## ordered In0.5Ga0.25Al0.25N (space group P3m1, No. 156), (0001) biaxial strain, ε = -0.5%
PBEsol results
strain normal to the (0001) plane: 0.319 %